Calculated properties

When an O atom (bonded to 3 In and 1 Zn; 2.63 Å from the defect) at interstitial H (charge +1; as a hydroxyl; nearest metals Zn at 2.3 Å, In at 2.4 Å, In at 2.4 Å, In at 2.6 Å and In at 3.7 Å) in amorphous In-Zn oxide (In:Zn = 5:1) is calculated with LAK on r²SCAN geometries (remark: such values missed their lab check; a learned potential made the glass), the quadrupole coupling C_Q of ¹⁷O is 2.67 MHz. When an N atom (bonded to 2 C and Mo) of intact adsorbed Mo(NtBu)2(NMe2)2 on amorphous SiO2 with 4.1 F per nm² (coverage 0.69 per nm²) is calculated with HSE06 ΔSCF on r²SCAN+rVV10 geometries (remark: not checked against measurements; one small patch, and a learned potential made the glass; the surface is metastable, as it has a lower form), the core-level N 1s binding-energy shift (relative to N bonded to 2 C and Mo in gaseous Mo(NtBu)2(NMe2)2) is 0.87 eV. We ran r2SCAN on interstitial Ga in amorphous Ni50Zr50 (initial guess: largest voids, structure relaxed, mean across sites) (remark: not checked against measurements; a learned potential made the glass) and found that its solution energy (against bulk Ga) is -0.74 eV and its solution energy at the easiest hop's saddle (against bulk Ga) is 0.00 eV. We ran r2SCAN on Ru1 Si1 in #221 ((110)[001] shear with a fixed superimposed hydrostatic pressure of 8 GPa, other stresses relaxed to their hydrostatic values, stress and strain in excess of the hydrostatic preload) and found that its lowest phonon frequency (over a small supercell's wavevectors without the translations, negative if imaginary, at 7% shear strain) is 3.76 THz and its lowest phonon frequency (over a small supercell's wavevectors without the translations, negative if imaginary, at 10.5% shear strain) is 2.44 THz. When a w-Al0.86B0.14N(0001) capacitor (Rh(111) electrodes, shorted, V = 0) (8 cation layers, chemically ordered alloy with zigzag chains of the minority cation, face-centered cubic Rh strained to fit the film, sharp single-domain model, interface from which the polarization points away) is calculated with r²SCAN+rVV10 (remark: not checked against measurements), the areal density of contacts from the film's N to the electrode's Rh is 12.6 per nm², the shortest length of contacts from the film's N to the electrode's Rh is 2.10 Å, the mean length of contacts from the film's N to the electrode's Rh is 2.17 Å, the areal density of contacts from the film's Al to the electrode's Rh is 17.9 per nm², the shortest length of contacts from the film's Al to the electrode's Rh is 2.68 Å and the mean length of contacts from the film's Al to the electrode's Rh is 2.88 Å. When gaseous BCl2(NMe2) (name: dichloro(dimethylamino)borane) is calculated with binary-encounter-Bethe (BEB) theory on G0W0 levels//ωB97X-D3(BJ) (remark: not checked against measurements), the electron energy at the peak of the ionization cross section is 72 eV. When the reaction Ir(acac)(CO)2* → Ir(CH3C(O)CC(CH3)O)(CO)2* + H* on Ir(211) precovered with 1.6 acac per nm² (1.82 nm² cell, acac: acetylacetonate) is calculated with harmonic transition-state theory on r²SCAN+rVV10//rev-vdW-DF2 (remark: the same calculation in rev-vdW-DF2 missed its lab check on clean surfaces' barriers; the layer has a lower arrangement that the search missed; the layer rearranges into a higher form than its reference, and a lower one may exist; the search may have missed a lower arrangement of the layer; may be too fast, as any rise to the separated fragments isn't counted), the log10 of the reaction probability per collision from the gas (300 °C, if the layer doesn't block it) is 0.0. We ran transition-state theory with Eckart tunneling on r²SCAN-D4//ωB97X-D3(BJ) on the gas-phase protonolysis of (MeCp)Rh(chd) by HCOOH, giving Rh(HCOO)(chd) and MeCpH (MeCpH: 1-methylcyclopentadiene, chd: 1,3-cyclohexadiene) (remark: the same calculation in ωB97M-V missed its lab check on rates) and found that its log10 of the rate constant in cm³ molecule⁻¹ s⁻¹ (100 °C, high-pressure limit) is -26.6, its log10 of the rate constant in cm³ molecule⁻¹ s⁻¹ (200 °C, high-pressure limit) is -24.1, its log10 of the rate constant in cm³ molecule⁻¹ s⁻¹ (300 °C, high-pressure limit) is -22.5 and its log10 of the rate constant in cm³ molecule⁻¹ s⁻¹ (400 °C, high-pressure limit) is -21.3. We ran LAK on r²SCAN geometries on an O atom (bonded to 1 In and 1 Ga; to 2 In and 1 Ga without the defect; 2.73 Å from the defect) at an O vacancy holding one H (charge +1; as H on metal; the missing O was bonded to 2 In and 2 Ga; nearest metals Ga at 1.8 Å, Ga at 2.1 Å, In at 2.5 Å, In at 2.6 Å and In at 3.6 Å) in amorphous oxide with a metal composition of In:Ga:Zn = 3:2:1 (remark: such values missed their lab check; a learned potential made the glass) and found that its quadrupole coupling C_Q of ¹⁷O is 5.74 MHz. When the second intermediate (INT2) in Si-N bond cleavage by HF2⁻(aq) in silicon nitride represented by the cluster Si(NH2)2(OH)-NHSiH3 (1 further explicit water, etchant at 1 mol/L, associative path; at this point: adduct) is calculated with B3LYP-D4/C-PCM, the Si-N distance (bond to the leaving group) is 1.816 Å, the Si-F distance (new bond) is 1.744 Å and the angle between the new bond and the bond to the leaving group is 88 degrees. When the reaction AsH2C(CH3)3(g) → AsHC(CH3)3* + H* (dissociative adsorption; AsHC(CH3)3 goes to the Ga atom and H to the As atom) at two top atoms that face each other across a trough (bare Ga and bare As) on clean (110)-oriented GaAs surface (cell cross-section 1.35 nm² parallel to the surface) is calculated with RPBE//r²SCAN+rVV10 (remark: r2SCAN+rVV10 missed its lab check on barriers), the activation barrier (from the adsorbed state) is 0.57 eV, the transition-state energy (relative to the separated reactants) is 0.50 eV and the reverse barrier is 0.12 eV. When the reaction WOF4* → WOF3* + F* on Si-terminated tetragonal WSi2(112) precovered with 14.5 F per nm² (1.24 nm² cell) is calculated with harmonic transition-state theory on RPBE//rev-vdW-DF2 (remark: the surface itself rearranges; the layer has a lower arrangement that the search missed; the layer rearranges into a higher form than its reference, and a lower one may exist; may include a further rebuilding of the surface; may be too fast, as any rise to the separated fragments isn't counted; the reactant is unbound in this method, so this means little), the log10 of the forward rate constant in s⁻¹ (200 °C) is -16.8, the log10 of the forward rate constant in s⁻¹ (300 °C) is -11.8 and the log10 of the forward rate constant in s⁻¹ (400 °C) is -8.3. When wurtzite AlN co-doped with 12.5% Mg and 12.5% Hf on the cation sublattice, with the dopants filling adjacent basal planes one after another (σ = 0, Al36Mg6Hf6N48 cell, uniform +P → layered hexagonal → −P switching) is calculated with HSE06 on r²SCAN+rVV10 geometries (remark: not checked against measurements), the switching barrier is 165.4 meV per formula unit. We ran r2SCAN on Cr_Zr in Zr in #194 (remark: not checked against measurements) and found that its solution energy (against bulk Cr) is 0.80 eV. When a metal–ferroelectric–metal stack (P4mm PbZr0.5Ti0.5O3 (001) film, IrAl (001) electrodes with Ir termination, short-circuited) (16 cation planes thick, ending in (Zr,Ti)O2 below and PbO above, ordered alloy, CsCl-type IrAl strained to fit the film, abrupt single-domain model, polarized away from the top interface, at the interface that the polarization points toward) is calculated with r²SCAN+rVV10 (remark: not checked against measurements; the electrode is strained by up to 5.7%), the distance from the film's outermost cations to the electrode's first plane is 1.88 Å, the buckling of the electrode's first plane is 0.00 Å, the Bader charge of the nearer half of the electrode is -0.93 e/nm², the mean Bader charge of the film's outermost O is -1.21 e and the greatest height of the film's O beyond its outermost cations is -0.31 Å. We ran r²SCAN+rVV10 on the band of the symmetric Mo-O stretch of O bonded to three Mo (8 modes per cell) on Mo(110)-(2×1)-O with O in threefold hollows at half-monolayer coverage (cell covering 1.1 square nanometres) and found that its mean length of the stretching bonds is 2.051 Å and its Cartesian force constant between the bond's two atoms (along the bond) is 8.8 eV/Å². We ran HSE06 ΔSCF on r²SCAN geometries on the Zn_Ga–S_O complex in beta-Ga2O3 in #12 (charge +1, on the O site with 3 Ga at 1.84 to 1.94 Å and the Ga site with 6 O at 1.94 to 2.07 Å, atom: O with 1 S at 1.71 Å and 2 Ga at 1.96 to 2.18 Å, 1.7 Å from the defect) (remark: such values missed their lab check) and found that its core-level O 1s binding-energy shift (relative to the same site in the perfect crystal) is 2.19 eV and its core-level O 1s binding-energy shift (relative to the mean over O's sites in the perfect crystal) is 1.96 eV. We ran RPBE on r²SCAN geometries on Cu_Sc in Al1 Sc1 in #221 (rich limits from the elemental reference phases or the onset of spontaneous vacancy formation, neglecting secondary compound phases) (remark: not checked against measurements; may not be converged with the cell's size) and found that its solution energy (Sc-rich, Cu from bulk Cu) is 0.68 eV and its solution energy (Al-rich, Cu from bulk Cu) is -0.19 eV. We ran r²SCAN on HSE06 geometries on the H_i–Ti_Hf complex in Hf1 O4 Zr1 in #7 (polar orthorhombic phase, Hf and Zr in alternate (001) planes, charge 0, spin 1/2, about C1 symmetry, nucleus: Zr with 7 O at 2.04 to 2.26 Å, 3.33 Å from the atom with the most spin) (remark: hardly checked against measurements for such a metal; the isotropic part is numerically unsure by about 3 MHz; the isotropic part lacks core polarization; in a test radical the isotropic part was over 25% off the all-electron value) and found that its isotropic ⁹¹Zr hyperfine coupling a is -3.88 MHz. We ran transition-state theory with Eckart tunneling on PW6B95-D3(BJ)//ωB97X-D3(BJ) on the gas-phase ligand exchange Rh(Me-amd)(CO)2 + Al(CH3)3 → Rh(CH3)(CO)2 + Al(Me-amd)(CH3)2 (Me-amd: N,N'-dimethylacetamidinate) (remark: not checked against measurements; one step's saddle wasn't found in DFT; overstated, as the saddle lies below the reactants; the pair may be trapped as a complex) and found that its log10 of the rate constant in cm³ molecule⁻¹ s⁻¹ (100 °C, high-pressure limit) is -9.9, its log10 of the rate constant in cm³ molecule⁻¹ s⁻¹ (200 °C, high-pressure limit) is -11.0, its log10 of the rate constant in cm³ molecule⁻¹ s⁻¹ (300 °C, high-pressure limit) is -11.8 and its log10 of the rate constant in cm³ molecule⁻¹ s⁻¹ (400 °C, high-pressure limit) is -12.3. When Pt_C in cubic diamond (C) (charge -1, spin 3/2, about Td symmetry, nucleus: C with 4 C at 1.54 to 1.56 Å, 2.96 Å from the atom with the most spin, mean of 12 alike) is calculated with r²SCAN on HSE06 geometries (remark: in a test radical the isotropic part was over 25% off the all-electron value), the isotropic ¹³C hyperfine coupling a is 5.87 MHz and the axial ¹³C hyperfine coupling b (A∥ = a + 2b) is -0.38 MHz. When V_Ga near the SiO2/GaN(1-100) interface (interface 2, 1.5 Å into GaN, 4×N coordination) is calculated with HISS (remark: one site in one model; the defect moves or rebonds away from this site; the same calculation in HSE06 missed its lab check), the transition level above valence band of GaN (+3/+1) is 1.14 eV and the transition level above valence band of GaN (+1/0) is 0.55 eV. When the reaction Ca* + 2 F* + C2H6(g) → Ca vacancy + CaF(C2H5)(g) + HF(g) at a top Ca atom (originally bonded to 7 F) on CaF2(111) surface (simulation cell with a 1.52 nm² cross-section parallel to the surface) is calculated with r²SCAN+rVV10 (remark: this method missed its lab check on which materials etch), the overall reaction energy per atom removed is 9.46 eV. When the aqueous hydrolysis intermediate for Ge-Si bond scission in the SiGe model cluster Ge(SiH3)(OH)2-SiH3 by H2O (2 further explicit waters, in pure water, direct path with no adduct; at this point: with the bond broken and a new group on the center) is calculated with B3LYP-D4/C-PCM, the Ge-Si distance (bond to the leaving group) is 4.118 Å.